Simulation summary

a mean-field microkinetic model on RPBE//rev-vdW-DF2 (worse than guessing on published processes) predicts that thermal ALD of Rh on Rh(111) from Rh(acac)(CO)2, then AlH3(N(CH3)3) (doses: 10 Pa for 2 s then 100 Pa for 10 s, with 5 s purges, acac: acetylacetonate) (remark: this model missed its lab check; the model has no sink for the precursor's carbon, so any that stays limits growth; saturation is unsure, as dense layers rebuild the surface; the cycles deposit an excess of the co-reactant's metal, with solid RhAl favoured; the co-reactant alone keeps depositing its own metal) has a net Rh growth per cycle (100 °C) of 0.0065 atoms/nm², a net Rh growth per cycle (200 °C) of 0.00 atoms/nm², a net Rh growth per cycle (300 °C) of 0.017 atoms/nm² and a net Rh growth per cycle (400 °C) of 0.040 atoms/nm².